Simulation summary

The neutral point defect As_Zr in half-Heusler AsIrZr (48-atom supercell) was studied in hybrid DFT (HSE06), where its computed widest gap near the Fermi level equals 0.630 eV and its computed gap between filled and empty levels equals 0.000 eV.